DFT results

We ran r2SCAN+rVV10 on CsLu₂O₃(OH) (I4mm) and found that its mean atomic volume is 17 Å³/atom.